Computed values

Task: estimate the r2SCAN result for Ti$_{3}$Os$_{4}$Si in Im-3m, no. 229.
Answer: shear modulus 156 GPa and Young's modulus 394 GPa

Q: What does r2SCAN+rVV10 give for NiIrGa$_{2}$ (211) in Fm-3m, no. 225 (NM calculation)?
A: The surface energy is 1.60 J/m².

Task: estimate the r2SCAN+rVV10 result for In$_{2}$Mo$_{2}$N$_{3}$ (0001) in P-6m2, no. 187.
Answer: work function 3.41 eV

Q: What does the study of a defect (r2SCAN, against HSE06's band edges) give for the Au$_{i}$ defect in SrLaAlGeO$_{6}$ in P4/nmm, no. 129?
A: The defect's formation energy in mid-gap, under the growth that favours it is 8.90 eV and the mid-gap cost of interstitial Au from its element is 8.90 eV.